Simulation summary

When the gas-phase oxidative addition Ru(PhEt) + HF → RuH(PhEt)F (PhEt: ethylbenzene) is calculated with ωB97X-D3(BJ), the interatomic distance of the former F–H bond in the product is 2.49 Å, the F–H Mayer bond order in the product (broken bond) is 0.00, the newly formed Ru–F bond distance in the product is 1.93 Å, the product Mayer bond order for the newly created Ru–F bond is 0.64, the newly formed Ru–H bond distance in the product is 1.60 Å and the product Mayer bond order for the newly created Ru–H bond is 0.93.
When interstitial H paired with F sitting off-centre in the Mo vacancy in Mo [Im-3m, #229] (108-site supercell) is calculated with r²SCAN, the F–H interatomic distance (most energetically favourable geometry identified) is 2.37 Å.